First-principles data

At the HSE06 level, Sc on Si's site next to interstitial F in 4H-SiC in P63mc (in its lowest form at each charge) (remark: not checked against measurements) shows a formation energy change ΔE$_{form}$ at the VBM for defect charge -2 and a -1.5% hydrostatic change in cell volume of 393 meV, a formation energy change ΔE$_{form}$ at the VBM for defect charge -2 and a +1.5% hydrostatic change in cell volume of -384 meV, a formation enthalpy change of the defect in charge state -2 with -2% equibiaxial strain in the (001) plane, Fermi energy at the valence-band edge of 935 meV, a formation enthalpy change of the defect in charge state -2 with +2% equibiaxial strain in the (001) plane, Fermi energy at the valence-band edge of -1271 meV, a strain-induced shift in formation energy for the lowest-energy defect orientation, uniaxial stress along [100], -1% strain, q = -2, E$_{F}$ = E$_{VBM}$ of 54 meV and a strain-induced shift in formation energy for the lowest-energy defect orientation, uniaxial stress along [100], +1% strain, q = -2, E$_{F}$ = E$_{VBM}$ of -334 meV.